{"compound": "SnGeSi4", "space_group": "P3m1", "method": "PET-OMAD-S (machine-learned potential)", "C44 [GPa]": 30.61, "polycrystalline Poisson's ratio ν (Hill average)": 0.286, "Vickers hardness predicted by an empirical model [GPa]": 5.425, "polycrystalline longitudinal sound velocity [km/s]": 5.675, "shear sound speed (polycrystalline) [km/s]": 3.107, "Debye temperature ΘD from the average sound velocity [K]": 364.9}